{"compound": "Zn_2/(2×1)-O/Mo(110) (θ_O = 0.5 ML, O at 3-fold hollow sites)", "system": "most stable configuration found, no reaction with the surface", "method": "PBEsol", "remark": "the same calculation in r2SCAN+rVV10 missed its lab check", "energy gain per atom on clustering of isolated adatoms (positive if clustering is favorable) [eV]": 0.18, "reaction energy for cluster(N) → cluster(N−1) + isolated adatom, all adsorbed [eV]": 0.36, "per-atom energy with the bulk metal as zero [eV]": 0.36, "mean adsorption energy per atom relative to free atoms (positive = exothermic) [eV]": 1.22}
{"compound": "MoI4* + SiI3* → MoI3* + SiI4* on Si-terminated h-MoSi2(10-11)", "method": "rev-vdW-DF2", "remark": "this method missed its lab check; the surface itself rearranges; an adsorbate has partly split", "activation barrier with respect to the separately adsorbed reactants [eV]": 1.80}
{"compound": "Rh dissolved interstitially in a-SiCN:H with 21% H", "system": "most stable site in each amorphous cell, cell-averaged", "method": "PBEsol on r²SCAN geometries", "remark": "not checked against measurements; the glass is a bond-switching model; the guest binds to a flaw of the glass in some cells", "E(+/3+) - E_VBM [eV]": 0.13, "E(-/+) - E_VBM [eV]": 0.73}
{"compound": "hydroxylated monoclinic HfO2(-111) surface (2.3 terminal OH/nm², 2.3 bridging OH/nm²)", "system": "surface O atom (bonded to 3 Hf, and to Si of the adsorbate; 1.4 Å below the adsorbate-free surface's top heavy atom) beside the adsorbed product of the step O-SiH2(NHtBu)* + H2O → O-SiH2(OH)* + tBuNH2 (earlier: SiH2(NHtBu)2 binds at O-H and loses NHtBu as tBuNH2), coverage = 0.76/nm2", "method": "r²SCAN+rVV10", "remark": "the product may have lower forms", "O-Hf bond length (min) [Å]": 2.19, "distance from O to its farthest bonded Hf neighbor [Å]": 2.38, "substrate–adsorbate bond distance d(O–Si) [Å]": 1.76}
{"compound": "single interstitial Ag atom in a-ZrSiO4", "system": "most stable site in each amorphous cell, cell-averaged", "method": "r2SCAN", "remark": "not checked against measurements; a learned potential made the glass", "E(+/2+) - E_VBM [eV]": 0.08}
{"compound": "an antiparallel bilayer of PtS2 on HfS2 sliding from AbC AcB to AbC BaC stacking", "system": "sites lettered from the bottom, anions in capitals, strained to a common lattice", "method": "rev-vdW-DF2", "remark": "not checked against measurements; this method probably binds layers somewhat too strongly", "layer–layer binding energy per unit area, AbC AcB stacked [meV/Å^2]": 19.10, "ΔE_slide out of the AbC AcB stacking configuration [meV per unit cell]": 20.48, "sliding barrier per unit area out of AbC AcB stacking [meV/Å^2]": 1.845, "ΔE_slide out of the AbC BaC stacking configuration [meV per unit cell]": 10.30}
{"compound": "pristine (111) facet of Pt", "system": "ordered monolayer of the thiol C7H8S (R-SH → RS* + ½ H2, R = benzyl), coverage 5 molecules nm⁻², 2 per surface cell", "method": "optB88-vdW on rev-vdW-DF2 geometries", "remark": "this kind of calculation missed its lab check; such changes were mostly too negative; noisy by about 0.05 eV", "work function shift relative to the uncoated surface [eV]": -2.23}
{"compound": "F adsorbed on clean Nb(110), coverage 4.3 nm⁻²", "system": "reaction 1/2 F2(g) → F(surface), in-plane supercell area: 0.92 nm2", "method": "r²SCAN+rVV10", "remark": "this method missed its lab check", "mean ΔE_rxn from zero up to this coverage [eV]": -5.14, "average reaction energy from 3.3 per nm² to this coverage [eV]": -5.13}
{"compound": "gaseous GeF4(OH2)", "system": "name: aquatetrafluorogermanium", "method": "CCSD(T)//ωB97X-D3(BJ)", "remark": "not checked against measurements; DFT may falsely share the charge between the ion's pieces", "AIE (cation is a loosely bound fragment complex) [eV]": 11.95}
{"compound": "amorphous In-Ga oxide (In:Ga = 1:5)", "system": "O atom (bonded to 3 Ga; 3.47 Å from the defect) at interstitial H (charge -1; as a hydroxyl; nearest metals Ga at 2.4 Å, Ga at 2.7 Å, In at 2.7 Å, Ga at 2.8 Å and In at 3.2 Å)", "method": "r2SCAN", "remark": "such values missed their lab check; a learned potential made the glass; it may ionize in a larger cell; metals trap two of the electrons, and in HSE06 such forms are almost never as stable as charge +1", "¹⁷O quadrupole coupling C_Q (eQV_zz/h) [MHz]": 6.38, "quadrupole asymmetry parameter η": 0.36}
{"compound": "Y-substituted AlN in the layered hexagonal phase, kept flat, with Y at 8.33% cation-site occupancy", "system": "Al44Y4N48 SQS supercell, one configuration, coherent with wurtzite (0001) at -1% biaxial strain", "method": "r²SCAN+rVV10", "average AIM (Bader) charge of Al [e]": 2.52, "average AIM (Bader) charge of Y [e]": 1.93, "average AIM (Bader) charge of N [e]": -2.47}
{"compound": "gas-phase ion-pair formation e⁻ + Rh(NMe2) → Rh⁻ + NMe2⁺ (rearranged) + e⁻", "method": "r²SCAN-D4//ωB97X-D3(BJ)", "remark": "not checked against measurements; an atom's spin-orbit lowering may be too small", "reaction threshold energy from thermochemistry at 0 K [eV]": 7.23}
{"compound": "gaseous MnCp(CO)(NCMe)", "system": "name: (acetonitrile)(carbonyl)(cyclopentadienyl)manganese", "method": "ωB97M-V//ωB97X-D3(BJ)", "remark": "not checked against measurements; a ground state's spin is unsure; the ion may have a lower form; spin-contaminated", "EA_ad (rearranged anion structure) [eV]": 0.92}
{"compound": "pristine copper (111) substrate", "system": "O atom (bonded to C and Al) of intact adsorbed Al(OMe)3, coverage = 1.14/nm2", "method": "PBEsol ΔSCF on r²SCAN+rVV10 geometries", "remark": "not checked against measurements", "core-level O 1s binding-energy shift (relative to O bonded to C and Al in gaseous Al(OMe)3, after adding the adsorbate-free surface's work function) [eV]": -1.88}
{"compound": "SiO2 on the Si3N4 substrate", "system": "Si atom (bonded to 1 O at 1.65 Å and 3 N at 1.72 to 1.76 Å; 3.0 Å from the defect's centre; 1.8 Å into the amorphous Si3N4 from the interface) at an N dangling bond (backed by two Si) with Se in place of the N (charge 0; 4.2 Å into the amorphous Si3N4 from the interface) in a stack", "method": "PBEsol ΔSCF on HSE06 geometries", "remark": "atoms' shifts narrowly missed their lab check; one small model of the interface; the frozen core made Si's shifts 12% too large in test molecules", "defect-induced shift in the Si 2p binding energy of the same atom [eV]": 0.01, "Si 2p binding-energy shift excluding final-state screening, vs. the same atom with no defect [eV]": 0.09, "screening part of the defect-induced Si 2p core-level shift (same atom, with vs. without the defect) [eV]": -0.08}
{"compound": "HCHO* decomposition to HCO* + H* over Ru(0001) in the presence of coadsorbed ethylcyclopentadienyl (EtCp) at 1.9 nm⁻²", "system": "periodic surface cell of 1.59 square nanometres", "method": "harmonic transition-state theory on r²SCAN+rVV10//rev-vdW-DF2", "remark": "the same calculation in rev-vdW-DF2 missed its lab check on clean surfaces' barriers; any barrier to entering the layer is left out", "log10(reaction probability per collision from the gas) at 300 °C, site blocking by the layer ignored": 0.0}
{"compound": "amorphous oxide with a metal composition of In:Ga:Zn = 2:1:3", "system": "O atom (bonded to 1 In and 3 Zn; 3.19 Å from the defect) at interstitial H (charge +1; as a hydroxyl; nearest metals Zn at 2.2 Å, Zn at 2.4 Å, Zn at 2.4 Å, Zn at 2.5 Å and Zn at 3.2 Å)", "method": "r2SCAN", "remark": "such values missed their lab check; a learned potential made the glass; includes a lasting rearrangement of the glass", "¹⁷O quadrupole coupling C_Q (eQV_zz/h) [MHz]": -1.96, "quadrupole asymmetry parameter η": 0.81}
{"compound": "aqueous-phase silicon–oxygen bond scission by H2PO4⁻ in silicon oxynitride modeled as the Si(NH2)2(OH)-OSiH3 cluster", "system": "3 additional explicit water molecules, 1 M etchant, associative mechanism", "method": "PBE0-D3(BJ)/SMD//B3LYP-D4", "remark": "this method missed its lab check; the change with temperature is unreliable; probably overstates the barrier, as another protonated group would leave first", "common logarithm of the transition-state theory (TST) rate per bond per second in 1 molar etchant at 80 °C": 3.6, "common logarithm of the transition-state theory (TST) rate per bond per second in 1 molar etchant at 160 °C": 5.4}
{"compound": "cubic Y2O3", "space_group": "Ia-3", "system": "Cl on O's site, charge 0, spin 1/2, about C1 symmetry", "method": "HSE06", "total chlorine spin population [electrons]": 0.01, "total oxygen spin population [electrons]": 0.34, "total yttrium spin population [electrons]": 0.65}
{"compound": "purple gold (AuAl2)", "space_group": "Fm-3m", "system": "Rh solute, rich limits from the elemental reference phases or the onset of spontaneous vacancy formation, neglecting secondary compound phases", "method": "optB86b-vdW on r²SCAN geometries", "remark": "the same calculation in r2SCAN missed its lab check", "activation energy for Al-vacancy-mediated diffusion at equilibrium under Au-rich conditions, referenced to the most stable site [eV]": 3.16, "activation energy for Al-vacancy-mediated diffusion at equilibrium under Al-rich conditions, referenced to the most stable site [eV]": 5.80}
{"compound": "amorphous oxide with a metal composition of In:Ga:Zn = 2:1:1", "system": "O atom (bonded to 3 In; 3.56 Å from the defect) at an O vacancy with one H 2.1 Å away (charge -1; as H on metal; the missing O was bonded to 2 Ga and 1 Zn; the metals nearest to the vacant site are Ga at 1.6 Å, Zn at 1.9 Å, Ga at 1.9 Å, Ga at 2.7 Å and Zn at 3.4 Å)", "method": "HSE06 on r²SCAN geometries", "remark": "such values missed their lab check; a learned potential made the glass; it may ionize in a larger cell; metals trap two of the electrons, and in HSE06 such forms are almost never as stable as charge +1", "¹⁷O quadrupole coupling C_Q (eQV_zz/h) [MHz]": 4.12}
{"compound": "Hf/N-terminated HfN(100) with adsorbed Hf(NH2)Br4", "method": "rev-vdW-DF2", "d_N–H of the adsorbed species [Å]": 1.03}
{"compound": "chlorine-covered α-cristobalite SiO2(101) at 4.9 Cl atoms/nm²", "system": "etch step (*O)3SiCl + HF(g) + HF(g) → (*O)2SiClF + *OH + HF(g) (HF breaking the Si-O back bond, with a second HF as the proton's relay), lateral cell size: 1.63 nm²", "method": "HSE06-D3(BJ)//r²SCAN+rVV10 with a ωB97M-V cluster correction", "remark": "r2SCAN+rVV10 missed its lab check on barriers; a better way to the gas may need less", "effective barrier (largest energy rise from an earlier to a later state along the pathway, including desorption) [eV]": 1.14}
{"compound": "amorphous indium gallium oxide with an atomic In:Ga ratio of 3:1", "system": "O atom (bonded to 2 In and 1 Ga; 2.98 Å from the defect) at an O vacancy (charge 0; the missing O was bonded to 2 In and 2 Ga; nearest metals Ga at 1.5 Å, Ga at 1.7 Å, In at 2.5 Å, In at 2.7 Å and In at 3.6 Å)", "method": "LAK on r²SCAN geometries", "remark": "such values missed their lab check; a learned potential made the glass", "¹⁷O quadrupole coupling C_Q (eQV_zz/h) [MHz]": 4.81}